First-principles data

According to r2SCAN molecular dynamics, one impact of a neutral 25 eV Br atom on clean Si(100) surface with the p(2×2) buckled-dimer reconstruction (at normal incidence, aiming point 0.1 Å from the highest Si atom, line of incidence 0.10 Å from surface Si and 1.82 Å from Si at a depth of 1.4 Å, substrate at 0 K, depths relative to the highest substrate atom, positive into the substrate) (remark: one trajectory, not a mean) has a gain in potential energy (at 66.2 fs) of 6.80 eV, a gain in potential energy (at 102.8 fs) of 11.31 eV, a gain in potential energy (at 210.7 fs) of 12.03 eV, a gain in potential energy (at 314 fs) of 10.62 eV and a gain in potential energy (at 395 fs) of 10.36 eV.
According to RPBE//r2SCAN+rVV10, the ligand transfer O* + TaF5 → O-TaF4* + F*, which hands F to a top Mg atom (originally bonded to 5 O) on clean (100) surface of MgO (surface unit cell of 1.41 nm²) (remark: not checked against measurements) has an adsorption energy before reaction (negative if bound) of -1.68 eV and a reaction energy (from the separated reactants to the product) of 0.45 eV.
At the optB88-vdW//rev-vdW-DF2 level, AlH(CH3)2 adsorbed on Al-terminated θ-CuAl2(001) precovered with 3.8 (Cp) per nm² (1.83 nm² surface supercell) (remark: the same calculation in rev-vdW-DF2 missed its lab check on clean surfaces; the surface itself rearranges; an adsorbed state may be short-lived; the search may have missed a lower arrangement of the layer; the clean surface's cell may differ in width; it binds differently on the clean surface) shows a change in adsorption energy from the clean surface (positive if weaker) of 0.63 eV.
At the LDA level, antipolar Pbca-HfO$_2$ with 6.25% of the host cations replaced by lanthanum and 1.56% of the oxygen sites left vacant to compensate (-2% biaxial strain relative to the polar phase's (001) plane, lowest-energy orientation for this phase, one Hf$_{30}$La$_2$O$_{63}$ SQS cell) (remark: not checked against measurements) shows a shortest edge of the pseudocubic cell of 4.903 Å, a middle edge of the pseudocubic cell of 5.107 Å and a longest edge of the pseudocubic cell of 5.215 Å.
At the r²SCAN level, the Au$_{\mathrm{Ga}}$ defect in GaAs (charge state 0, 2 unpaired spins) (remark: rough, as its electronic state depends on the k-points) shows a displacement of Au from the lattice site of 0.08 Å.
At the DD-PBE0 on HSE06 geometries level, the (Zr$_{\mathrm{Al}}$ + C$_{\mathrm{N}}$) complex in AlN (charge +1, spin 1/2, about C3v symmetry, nucleus: Al with 3 N at 1.87 to 1.89 Å and 1 C at 1.97 Å, 1.97 Å from the atom with the most spin, mean of 3 alike) shows a quadrupole coupling eQVzz/h of ²⁷Al of 2.81 MHz and a net spin on the atom (in its Voronoi cell) of 0.006 electrons.
At the HSE06 level, the (S$_{\mathrm{O}}$ + B$_{\mathrm{Si}}$) complex in low quartz (SiO$_2$) (charge +2, spin 1/2, about C1 symmetry, nucleus: O with 2 Si at 1.62 Å, 2.83 Å from the atom with the most spin) shows a principal ¹⁷O hyperfine value (smallest in size) of -10.2 MHz, a principal ¹⁷O hyperfine value (middle in size) of -10.3 MHz, a principal ¹⁷O hyperfine value (largest in size) of -24.3 MHz and a core-polarization part of the isotropic ¹⁷O hyperfine coupling of 3.43 MHz.
At the LAK on r2SCAN+rVV10 geometries level, 2H-WSe$_2$ (P63/mmc) containing 2.0×10²¹ cm⁻³ substitutional Re_W defects (12.5% of W sites) (bulk layered, fixed cell of the undoped crystal (r2SCAN+rVV10), periodic neutral dopants, C2v site, SOC excluded) (remark: not checked against measurements; another form is close in energy, and other methods may prefer it; its carriers are neither clearly free nor bound) shows a mean energy of the majority-spin Re d level in the conduction band (above the valence band edge) of 1.96 eV, a bottom of the majority-spin Re d level in the conduction band (above the valence band edge) of 1.37 eV, a top of the majority-spin Re d level in the conduction band (above the valence band edge) of 2.66 eV, a filling of the majority-spin Re d level in the conduction band of 0.0 % and a share on Re of the majority-spin Re d level in the conduction band of 32 %.